## Hf₃N₄ (space group C2/m, monoclinic), temperature: 1600
PET-MAD, by classical dynamics results
linear thermal expansivity α averaged over 300–1600 K in MD with a foundation potential: 7.5 ×10⁻⁶ K⁻¹

## NaTlCu₁₂Al₁₆Th₂O₄₈ (space group Fm-3, cubic), temperature: 1600
PET-MAD, by classical dynamics results
linear thermal expansivity α averaged over 300–1600 K in MD with a foundation potential: 11.0 ×10⁻⁶ K⁻¹